{"compound": "CsNaPb2Br6", "space_group": "P4/mmm", "system": "at 2 GPa", "method": "GGA-PBEsol", "volume change [%]": -7.790}
{"compound": "Hf4WSi5", "space_group": "R-3m, rhombohedral", "system": "at 6 GPa", "method": "r²SCAN", "volume change [%]": -4.026}
{"compound": "ScAlO3", "space_group": "R32", "system": "at 8 GPa", "method": "GGA-PBEsol", "volume change [%]": -3.488}
{"compound": "Ga2AlB3N6", "space_group": "R3, rhombohedral", "system": "at 6 GPa", "method": "rev-vdW-DF2", "volume change [%]": -12.93}
{"compound": "BiRuFe2O6", "space_group": "R3", "system": "at 5 GPa", "method": "GGA-PBEsol", "remark": "not the ground state", "volume change [%]": -4.391}
{"compound": "Li2TiMoO6", "space_group": "P4/mmm, tetragonal", "system": "at 20 GPa", "method": "GGA-PBE", "volume change [%]": -8.805}
{"compound": "Ca2CdSnCl8", "space_group": "P4mm, tetragonal", "system": "at 3 GPa", "method": "PBE+D3(BJ)", "volume change [%]": -8.810}
{"compound": "BaSrTi2O6", "space_group": "P4/mmm, tetragonal", "system": "at 3 GPa", "method": "GGA-PBE", "volume change [%]": -1.734}
{"compound": "K4NaCl5", "space_group": "I4/m", "system": "at 4 GPa", "method": "GGA-PBE", "volume change [%]": -14.46}
{"compound": "AsAl3B2N6", "space_group": "P3m1", "system": "at 3 GPa", "method": "rev-vdW-DF2", "volume change [%]": -1.838}
{"compound": "WAsBr", "space_group": "P-6m2", "system": "at 1.5 GPa", "method": "PBE+D3(BJ)", "volume change [%]": -2.340}
{"compound": "BaPbHf2O6", "space_group": "P4/mmm, tetragonal", "system": "at 5 GPa", "method": "GGA-PBEsol", "volume change [%]": -2.692}